First-principles data

crystal; symmetry; system; functional; remark; result
α-quartz SiO₂; P3₂21, no. 154; Na–Zr complex (Naᵢ–Zr_Si), in its lowest form at each charge; r2SCAN meta-GGA; not checked against measurements; "charge-state +1 relaxation volume, Fermi level pinned to the valence band edge 36.5 Å^3; trace of the relaxation volume tensor for q = +1, EF at the CBM 51.4 Å^3; formation energy shift per percent of tensile biaxial (001) strain, q = +1, at EF = EV -185 meV/%; strain sensitivity of the defect formation energy under [100] uniaxial tensile stress, signed minimum over orientations (q = +1, Fermi level at VBM) -144 meV/%; strain coefficient of the formation energy (tension positive) for uniaxial loading along [100] with free lateral relaxation, most positive over orientations, charge +1, Fermi level at EV -14 meV/%"
IrAl₃; P6₃/mmc, no. 194; rearranged defect originating from C_Al, begun on the 4f Al site; r2SCAN meta-GGA; "the lattice has imaginary phonons in one or more functionals; a host atom left its site as it relaxed; may depend on the cell's size; another form has nearly the same energy"; "relaxation volume V_rel calculated with a supercell of 192 lattice sites 5.9 Å^3; shortest defect–Al distance 1.97 Å; displacement of the C defect atom from its original site 1.90 Å"
4H-SiC; -; O–Ti complex (Oᵢ–Ti_Si), in its lowest form at each charge; DD-r2SCAN; not checked against measurements; "defect relaxation volume for q = 0 14.9 Å^3; slope of the defect formation energy versus biaxial strain in the (001) plane (tensile positive) for charge state 0 -252 meV/%; rate of change of the formation energy with uniaxial-stress tensile strain along [100], q = 0, lowest value over orientations -119 meV/%; strain sensitivity of the defect formation energy under [100] uniaxial tensile stress, signed maximum over orientations (q = 0) -63 meV/%"
zinc-blende InP; F4̄3m, no. 216; antisite In on the P sublattice (InP), in its lowest form at each charge; HSE06 hybrid DFT; -; "charge-state -1 relaxation volume, Fermi level pinned to the valence band edge 19.8 Å^3; trace of the relaxation volume tensor for q = -1, EF at the CBM 5.6 Å^3; formation energy shift per percent of tensile biaxial (001) strain, q = -1, at EF = EV -80 meV/%; strain sensitivity of the defect formation energy under [110] uniaxial tensile stress, signed minimum over orientations (q = -1, Fermi level at VBM) -60 meV/%; strain coefficient of the formation energy (tension positive) for uniaxial loading along [110] with free lateral relaxation, most positive over orientations, charge -1, Fermi level at EV -19 meV/%"